Calculated properties

crystal  space group  system  method  remark  result
amorphous Ga-Zn-O with Ga:Zn = 5:1  -  O atom (bonded to 2 Ga and 1 Zn; 2.60 Å from the defect) at interstitial H (charge +1; as a hydroxyl; nearest metals Ga at 2.4 Å, Ga at 2.5 Å, Ga at 2.9 Å, Ga at 3.1 Å and Zn at 3.3 Å)  DFT-r2SCAN  such values missed their lab check; a learned potential made the glass  quadrupole coupling C_Q of ¹⁷O 4.79 MHz; field-gradient asymmetry η 0.55
Ta  Im-3m, No. 229  vacancy-trapped boron, B coordinated by 9 Ta  DFT-r2SCAN  -  shortest B-Ta distance 2.51 Å; distance of B from the nearest ideal Ta site (a vacated one) 0.62 Å
ScBr₂ on the Sc/Si-terminated ScSi(010) surface (c < a < b setting)  -  -  rev-vdW-DF2  -  shortest bond from adsorbate Sc to surface Si 2.60 Å; shortest bond from adsorbate Sc to surface Sc 3.37 Å; shortest bond from adsorbate Br to surface Sc 2.74 Å; Sc-Br bond length within the adsorbate 2.60 Å
gas-phase dissociative electron attachment e⁻ + Hf(NMe2)(OH)3 → Hf(OH)3⁻ + NMe2  -  -  CCSD(T)//ωB97X-D3(BJ)  not checked against measurements  thermochemical threshold energy at 0 K 3.45 eV
*CH₃CH₂I → *C₂H₅ + *I on Ru(0001) predosed with chlorine to 5.9 atoms nm⁻²  -  slab area 1.02 × 10⁻¹⁴ cm² per cell  harmonic transition-state theory on optB88-vdW//rev-vdW-DF2  the same calculation in rev-vdW-DF2 missed its lab check on clean surfaces' barriers; any barrier to entering the layer is left out  log10 of the reaction probability per collision from the gas (300 °C, if the layer doesn't block it) -2.0
otherwise H-terminated Ge(001)-(2×1)  -  reaction CH3* + H* → CH4(g) (recombinative desorption) at neighbouring atoms of two dimers in one row (Ge-CH3 and Sn-H), slab model with a 2.56 nm² lateral cell  transition-state theory on HSE06-D3(BJ)//r2SCAN+rVV10  r2SCAN+rVV10 missed its lab check on barriers  log10 of the rate constant of crossing the barrier in s⁻¹ (300 °C) -7.1; log10 of the rate constant of crossing the barrier in s⁻¹ (400 °C) -4.1; log10 of the rate constant of crossing the barrier in s⁻¹ (500 °C) -1.9
β-ZrF4(100)  -  reaction Zr* + 4 F* + 2 Htfac(g) → Zr vacancy + ZrF2(tfac)2(g) + 2 HF(g) (tfac = trifluoroacetylacetonate) at a top Zr atom (originally bonded to 6 F), 1.54 nm² cell  HSE06-D3(BJ)//r2SCAN+rVV10  r2SCAN+rVV10 missed its lab check on which materials etch  overall reaction energy per atom removed 2.73 eV
Ru₂Si  Pnma, No. 62  self-supporting film (orientation (100), thickness 0.7 nm), [010] transport at 300 K, 16 atomic layers, two Ru-terminated surfaces with an as-cut outer Ru–Si interlayer distance of 0.18 Å  PBEsol + non-self-consistent spin-orbit coupling on rescaled r2SCAN geometries  not checked against measurements; functionals differ widely on its moments  ballistic conductance per width (Fermi level shifted by -0.2 eV) 7.28 G₀/nm; ballistic conductance per width (Fermi level shifted by -0.1 eV) 6.76 G₀/nm; ballistic conductance per width (Fermi level shifted by +0.1 eV) 6.95 G₀/nm; ballistic conductance per width (Fermi level shifted by +0.2 eV) 5.66 G₀/nm
Si₄O₅N₂/Si(001)  -  Si atom (bonded to 2 O at 1.63 Å, 1 N at 1.71 Å and 1 S at 2.10 Å; bonded to the added S; 2.7 Å into the amorphous Si4O5N2 from the interface) at an N dangling bond (backed by two Si) with S in place of the N (charge 0; 4.0 Å into the amorphous Si4O5N2 from the interface) in a stack  HSE06 ΔSCF  atoms' shifts narrowly missed their lab check; one small model of the interface; the frozen core made Si's shifts 12% too large in test molecules  core-level Si 2p binding-energy shift (relative to the same atom without the defect) 0.03 eV
hydroxylated (0001) surface of α-Al₂O₃ with a bridging OH density of 15.3 nm⁻²  -  Si atom (in Cl4Si2; bonded to Cl and Si, and to 2 O of the surface) of the adsorbed product of the step O-H* + O-Si(SiCl3)Cl2* → (O)2Si(SiCl3)Cl* + HCl (earlier: Si2Cl6 binds at O-H and loses Cl as HCl; SiCl3 = trichlorosilyl), adsorbate coverage of 0.73 per nm²  PBEsol ΔSCF on r2SCAN+rVV10 geometries  not checked against measurements; the product may have lower forms  core-level Si 2p3/2 binding-energy shift (relative to Si bonded to 3 Cl and Si in gaseous Si2Cl6) -3.05 eV
TaN  Fm-3m  free-standing 0.74 nm diameter [100] nanowire, 18 atoms per repeat, as Ta9N9  DFT-r2SCAN  -  mean change in bond length on relaxing from the ideal cut 1.6 %; largest distance between nuclei across the wire 6.4 Å
x = 1.5 composition of a-SiOₓ modeled by Si₄₄O₆₆  -  one HF molecule, at one cell's bottleneck, in a ring of 8 Si and 7 O atoms, centred 1.81 Å from the nearest atom of the undisturbed glass, closest contact H to O 1.68 Å  r2SCAN on r2SCAN+rVV10 geometries  not checked against measurements; the glass is a bond-switching model  barrier to permeation (highest point of the easiest path through the glass, relative to the free gas) 0.60 eV; barrier to diffusion (highest point of the easiest path through the glass, relative to the lowest site) 1.05 eV
SiCl₂N(CH₃)₂ on Si-terminated HfSi(210) (b < c < a setting)  -  -  rev-vdW-DF2  some starts fell apart, so it may be short-lived  shortest bond from adsorbate N to surface Hf 2.39 Å; shortest bond from adsorbate Si to surface Hf 2.63 Å; shortest bond from adsorbate Cl to surface Hf 2.66 Å; C-N bond length within the adsorbate 1.49 Å; N-Si bond length within the adsorbate 1.88 Å; longest Si-Cl bond length within the adsorbate 2.40 Å
gas-phase ligand exchange between In(C₂H₅)₂(CH₃) and Zn(C₂H₅)₂ to form In(C₂H₅)₃ and Zn(C₂H₅)(CH₃)  -  -  PW6B95-D3(BJ) on a saddle from the learned potential OrbMol-v2  not checked against measurements; DFT didn't confirm this saddle  transition-state electronic energy relative to the separated reactants (singlet path) -35.6 kJ/mol
BP (space group F-43m) doped with 6.7×10²⁰ cm⁻³ O occupying 1.56% of the P sublattice  -  neutral dopant in a 3m configuration, repeated periodically, cell clamped at the dopant-free r2SCAN lattice, SO coupling ignored  TASK on r2SCAN geometries  not checked against measurements  calculated mean energy of the majority-spin impurity band in the gap (above the valence band edge) 0.55 eV; calculated bottom of the majority-spin impurity band in the gap (above the valence band edge) 0.41 eV; calculated top of the majority-spin impurity band in the gap (above the valence band edge) 0.60 eV; filling of the majority-spin impurity band in the gap 100 %; share on O of the majority-spin impurity band in the gap 6 %; share on O's neighbors of the majority-spin impurity band in the gap 40 %
ferroelectric Pca2_1 Hf₀.₅Zr₀.₅O₂(001) film sandwiched between Ti-terminated TiN(111) electrodes under short-circuit conditions  -  8 cation planes thick, ordered alloy, rock-salt TiN strained to fit the film, abrupt single-domain model, polarization counted from cubic fluorite, polarized from bottom to top, with one added H atom between cation planes 6 and 7 from the bottom, one per 79 Å², neutral cell, planes counted from the interface that the polarization points away from  r2SCAN+rVV10  not checked against measurements; the film became distorted at an interface  defect-induced band shift relative to the Fermi level in cation plane 1 -0.01 eV; defect-induced band shift relative to the Fermi level in cation plane 2 -0.03 eV; defect-induced band shift relative to the Fermi level in cation plane 3 -0.04 eV; defect-induced band shift relative to the Fermi level in cation plane 4 -0.05 eV; defect-induced band shift relative to the Fermi level in cation plane 5 -0.07 eV; defect-induced band shift relative to the Fermi level in cation plane 6 -0.12 eV
(111)-oriented bixbyite In₂O₃ with a bare surface  -  Cl atom (bonded to Hf, and to In of the surface) of intact adsorbed HfCl4, adsorbate coverage of 0.56 per nm²  PBEsol ΔSCF on r2SCAN+rVV10 geometries  its lab check passed, but had no case like this; partly dissociated, with a bond stretched by over 18%; at best metastable, as a reacted form is lower  core-level Cl 2p3/2 binding energy (from the vacuum level of the adsorbate-free surface, calibrated to one measured line) 203.72 eV
bare (100)-oriented copper surface  -  W atom (in Cl4W; bonded to 4 Cl, and to 3 Cu of the surface) of the adsorbed product of the step WCl5 → WCl4* + Cl*, adsorbate coverage of 0.99 per nm²  r2SCAN ΔSCF on r2SCAN+rVV10 geometries  not checked against measurements; may be in another magnetic state; the product may have lower forms; less sure for a transition metal in a compound  core-level W 4f7/2 binding-energy shift (relative to W bonded to 6 F in gaseous WF6, after adding the adsorbate-free surface's work function) -9.96 eV; initial-state part of the W 4f7/2 shift (relative to W bonded to 6 F in gaseous WF6, after adding the adsorbate-free surface's work function) -4.49 eV; final-state (screening) part of the W 4f7/2 shift (relative to W bonded to 6 F in gaseous WF6, after adding the adsorbate-free surface's work function) -5.47 eV
alpha-quartz SiO₂  P3₂21, No. 154  C_O-Kᵢ complex, spin state with total moment 1 μB for defect charge 0 and 0 μB for defect charge -1  DD-r2SCAN  -  mass-weighted displacement ΔQ between the charge states (0/-1) 1.61 amu^½ Å; largest displacement of an atom between the charge states (0/-1) 0.09 Å
vacuum-separated ZrO₂ (-111) slab containing 6 cation layers and constructed from the monoclinic structure (space group P21/c)  -  Dy-doped in the first subsurface cation layer, 2 Dy on Zr sites and 1 oxygen vacancy per 44 Å², unpassivated  PBEsol on r2SCAN+rVV10 geometries  the same calculation in r2SCAN+rVV10 missed its lab check; includes a move of the O vacancy to the surface  segregation energy from the film's middle (negative if favorable) -0.514 eV per Dy
SiC  F-43m, No. 216  Sn substituting for Si at the Si-core Lomer edge dislocation, Burgers vector 1/2⟨110⟩, line along ⟨110⟩, glide plane (001), core structure: 5/7 ring, one defect per 12.3 Å of line  HSE06 on r2SCAN geometries  not checked against measurements; the crystal between the cell's cores is strongly sheared  most stable charge state (at the core, Fermi level at mid-gap) 0.00 e; most stable charge state (in the bulk, Fermi level at mid-gap) 0.00 e
amorphous In-Ga-O with In:Ga = 1:5  -  O atom (bonded to 3 Ga; 2.58 Å from the defect) at an O vacancy holding two H (charge 0; as two H on metals; the missing O was bonded to 3 Ga; nearest metals Ga at 1.9 Å, Ga at 2.0 Å, Ga at 2.1 Å, Ga at 3.7 Å and Ga at 3.9 Å)  DFT-r2SCAN  such values missed their lab check; a learned potential made the glass; the sign means little, as η is near 1  quadrupole coupling C_Q of ¹⁷O 4.01 MHz; field-gradient asymmetry η 0.99
amorphous In-Zn-O with In:Zn = 2:1  -  O atom (neighbours Zn at 1.98 Å (which has 4 O), In at 2.15 Å (5 O), In at 2.21 Å (6 O), In at 2.22 Å (5 O)), pristine, quenched model 8, 1 eV broadening, energies calibrated against the measured ZnO peak  r2SCAN with half a core hole  such values missed their lab check; a learned potential made the glass  onset of the O K-edge absorption (where the cross-section reaches 0.25 Mb) 531.64 eV; centroid of the O K-edge absorption (over 528 to 548 eV) 538.32 eV; peak energy of the O K-edge absorption (1st of 2 peaks) 534.2 eV; peak energy of the O K-edge absorption (2nd of 2 peaks) 537.5 eV
β-Si3N4  P63/m  C on Si's site next to Ti on Si's site, charge -3, spin 1/2, about C1 symmetry, nucleus: Si with 4 N at 1.65 to 1.75 Å, 3.08 Å from the atom with the most spin  r2SCAN on HSE06 geometries  the isotropic part lacks core polarization  isotropic ²⁹Si hyperfine coupling a -25.5 MHz; axial ²⁹Si hyperfine coupling b (A∥ = a + 2b) -1.29 MHz
hydroxylated monoclinic HfO2(-111), with 2.3 terminal OH and 2.3 bridging OH per nm², then modified (OH replaced by Br: 0.8 per nm²)  -  recoil ejection of Br from the surface, kick along the outward normal to the Br atom, which has 3 Br-Hf bonds to the surface and is outermost, 1.31 nm² cell at 0 K, one trajectory after a recoil of 5.641 eV  r2SCAN molecular dynamics  -  magnetic moment within the Br's atomic spheres (at 14.8 fs) 0.00 μB; magnetic moment within the Br's atomic spheres (at 29.8 fs) 0.00 μB; magnetic moment within the Br's atomic spheres (at 44.8 fs) 0.00 μB; magnetic moment within the Br's atomic spheres (at 61.3 fs) 0.00 μB; magnetic moment within the Br's atomic spheres (at 79.3 fs) 0.00 μB
amorphous In-Zn oxide (In:Zn = 1:1)  -  O atom (bonded to 3 In; 3.63 Å from the defect) at an O vacancy (charge +2; the missing O was bonded to 3 In and 1 Zn; nearest metals Zn at 1.8 Å, In at 2.5 Å, In at 2.7 Å, In at 2.7 Å and Zn at 3.0 Å)  LAK on r2SCAN geometries  such values missed their lab check; a learned potential made the glass; includes a lasting rearrangement of the glass  quadrupole coupling C_Q of ¹⁷O 5.48 MHz
TS2 (SiF₃-OSi(OH)₃ + H₃PO₄, Si–O cleavage, SiO₂ cluster model, aq.)  -  1 further explicit water, etchant at 1 mol/L, associative path; at this point: Si-O forms  B3LYP-D4/C-PCM  -  Si-O distance (bond to the leaving group) 1.677 Å; magnitude of the imaginary frequency 52 cm-1; Si-O distance (forming bond) 2.441 Å; angle between the forming bond and the bond to the leaving group 81 degrees
ZrSi₂  Cmcm, No. 63  Co_Zr, element-rich limits at μi = μi(pure element) or where a vacancy formation energy reaches zero, other compounds neglected  PBEsol on r2SCAN geometries  not checked against measurements  solution energy (Zr-rich, Co from bulk Co) 2.95 eV; solution energy (Si-rich, Co from bulk Co) 0.67 eV
Si–H oxidation reaction of SiF₃-H with the ClO⁻ ion in aqueous solution  -  with 3 more explicit water molecules and 1 mol dm⁻³ etchant, oxidation in more than one step, not the most favourable route found  ωB97M-V/C-PCM//B3LYP-D4  this method missed its lab check; rough, as a constrained structure stands in for a saddle; only the oxidant's O transfer was searched, and its Cl transfer may be much faster  Gibbs energy barrier at 25 °C (largest rise from the reactants or any minimum reached first) 70.7 kJ/mol
the gas-phase protolysis SiH(N(CH3)2)3 + N2H4 → SiH(N(CH3)2)2(NHNH2) + HN(CH3)2  -  -  ωB97X-D3(BJ)  -  Si-N distance (reacting bond in the first reactant) 1.72 Å; Si-N Mayer bond order (reacting bond in the first reactant) 1.14; Hirshfeld charge on the Si in the first reactant 0.41 e; H-N distance (reacting bond in the second reactant) 1.02 Å; H-N Mayer bond order (reacting bond in the second reactant) 0.99
alpha-Bi₂Se₃  -  Si_Se, 6c Wyckoff site, 3 Bi neighbors, mean distance 2.85 Å  r2SCAN+rVV10 with HSE06 band edges  a further charge may be stable; this method missed its lab check  highest stable charge 4 e
amorphous Ga₂O₃ (a-Ga₂O₃)  -  O atom (neighbours Ga at 1.84 Å (which has 4 O), Ga at 1.92 Å (4 O), Ga at 1.95 Å (4 O)), defect-free melt-quenched model 7, after rearrangement to a lower-energy configuration, 1 eV broadening, energies calibrated against the measured peak of ZnO  LAK with a full core hole on r2SCAN geometries  not checked against measurements; a learned potential made the glass  peak cross-section of the O K-edge absorption (1st of 2 peaks) 1.66 Mb; peak cross-section of the O K-edge absorption (2nd of 2 peaks) 0.49 Mb